Simulation summary

gaseous Ir(CO)(PF3)⁺, singlet, cation of: carbonyl(trifluorophosphine)iridium by r2SCAN-D4//ωB97X-D3(BJ) -> E_el(S = 1) − E_el(S = 0) 0.70 eV
gaseous IrCl4, name: iridium tetrachloride by B2GP-PLYP-D3(BJ)//ωB97X-D3(BJ) (remark: not checked against measurements) -> ionisation energy (vertical) 10.82 eV, adiabatic ionization energy 9.13 eV, electron affinity (vertical) 4.34 eV, EA_ad 4.48 eV, anion vertical detachment energy 4.59 eV
pristine Ge(100) in the p(2×2) asymmetric-dimer structure, etch step ClF3(g) → ClF2 (on 1 Ge) + F (on 1 Ge) (ClF3 breaking its Cl-F bond), 1.28 nm² cell by r2SCAN+rVV10 (remark: not checked against measurements) -> energy of reaction (infinitely separated reactants to product) -5.45 eV
one Cs atom on a free-standing 1H-TaS2 monolayer with a top-bottom S vacancy pair at the closest possible separation by rev-vdW-DF2 (remark: not checked against measurements) -> trans-sheet penetration energy barrier measured from the as-landed position 5.18 eV
Σ59 (553)[1-10] symmetric tilt grain boundary in diamond-cubic Si by DFT (r2SCAN) (remark: may depend on the cell's size) -> largest interstitial site radius, taken to the nearest atomic centre rather than the atom's surface 2.72 Å
the gas-phase ion-pair formation e⁻ + SnH2I2 → SnHI2⁺ + H⁻ + e⁻ by PBE0-D3(BJ)//ωB97X-D3(BJ) (remark: not checked against measurements) -> thermochemical threshold at 0 K 9.78 eV
InAl7N8 (space group Cm), B on N's site, an ordered alloy, on the 2a site with 4 Al neighbours at a mean 1.94 Å by r2SCAN with HSE06 band edges (remark: a further charge may be stable) -> highest thermodynamically stable charge state 4 e, lowest value of q among the stable charge states -2 e
gaseous In(C5Me5)Me2⁺, doublet, cation of: dimethyl(pentamethylcyclopentadienyl)indium by ωB97X-D3(BJ) -> lowest Hirshfeld spin population among the CH3 ligands 0.00, maximum Hirshfeld spin on an individual methyl ligand 0.04
clean (100) surface of TiN, reaction RuO4 → RuO3* + O* at a full inhibitor layer of CF3COOH (bound by CF3COOH → C2O2F3* + ½ H2; 5.6 per nm²), less one molecule per cell,, 1.78 nm² cell by r2SCAN+rVV10 (remark: not checked against measurements) -> transition-state energy relative to the separated reactants -3.35 eV, reaction barrier from the adsorbed state 0.94 eV, increase in TS energy caused by the inhibitor, relative to the uninhibited surface, each at its best site 3.63 eV, reaction energy before product desorption, relative to the separated reactants -3.63 eV
acetylacetone (enol) adsorbed on amorphous SiO2 with 4.1 Si-CH3 per nm², coverage 0.69 per nm², intact by r2SCAN+rVV10 (remark: not checked against measurements; one small patch, and a learned potential made the glass; at best metastable, as a reacted form is lower in r2SCAN+rVV10) -> ΔE_ads (negative means binding) -0.69 eV
Heusler Ga2IrLi, r2SCAN structure by LAK -> G/A (ballistic) across (001) 0.892 ×10¹⁵ S/m², G/A (ballistic) across (110) 0.882 ×10¹⁵ S/m², G/A (ballistic) across (111) 0.886 ×10¹⁵ S/m²
loss of one H atom from adsorbed CH2N to the Mo(111) surface, leaving HCN* and H* by rev-vdW-DF2 (remark: not checked against measurements) -> energy change of the surface reaction, each species adsorbed on its own -0.44 eV
F_O defect in a-In-Ga-O (In/Ga = 2/1), at an O site originally bonded to Ga at 1.85 Å, In at 2.07 Å, In at 2.11 Å by HISS (remark: a learned potential made the glass; not checked against measurements; one site in one model; may include the glass's own relaxation) -> (−1/+1) level's depth below the conduction band minimum -0.85 eV
reaction Al(iPr-amd)Cl2* → Al(iPr-amd)Cl* + Cl* on Al/Co-terminated CoAl(110), iPr-amd: N,N'-diisopropylacetamidinate by rev-vdW-DF2 (remark: this method puts whole depositions too far uphill; the program warned about an electronic state) -> energy change of the surface reaction, each species adsorbed on its own -0.68 eV
amorphous Al2O3 with 7.2 OH per nm², reaction MoCl5 → MoCl4* + Cl* at a full inhibitor layer of ethanol (bound by EtOH + OH* → C2H5O* + H2O; 5.4 per nm²), 1.11 nm² cell, gas at 10 Pa by transition-state theory on r2SCAN+rVV10 (remark: not checked against measurements; from a constrained structure, not a true saddle; one patch of a glass that a learned potential made; the product can fall back, so it assumes a further step that takes 1 s; the slab has a lower form; the top may be a constrained point on the way into the layer; with estimated vibrations) -> log10(r_net / s⁻¹) per site at 250 °C, competing reactions neglected -16.4, log10(r_net / s⁻¹) per site at 400 °C, competing reactions neglected -15.8, log10(r_net / s⁻¹) per site at 550 °C, competing reactions neglected -15.4
hydrogenated amorphous silicon carbon nitride (SiCN:H) with 39 at.% H (model composition Si36N22C28H54), one Xe atom, at one cell's lowest site, centred 2.06 Å from the nearest atom of the undisturbed glass, closest contact Xe to H 2.90 Å by PBE0-D3(BJ) on r2SCAN+rVV10 geometries (remark: not checked against measurements; the glass is a bond-switching model) -> solution energy E_sol (gas-phase reference, negative = bound) -0.14 eV